{"compound": "FeCo5Ge2", "space_group": "I4/mmm, No. 139", "method": "PBEsol", "remark": "doubtful: the cell and its end members may not have kept one structure", "mixing enthalpy with respect to Pm-3m Fe3Ge and Pm-3m Co3Ge [meV/atom]": -3.411}